Simulation summary

Mn segregated at the Σ9 (114)[1-10] symmetric tilt grain boundary in fcc Ir, Ir-site substitution, d = 2.7 Å from the GB plane, GB area per solute 1.25 nm² by r²SCAN (remark: this method missed its lab check) → segregation energy relative to a substitutional site in bulk Ir (negative = favorable segregation) -0.09 eV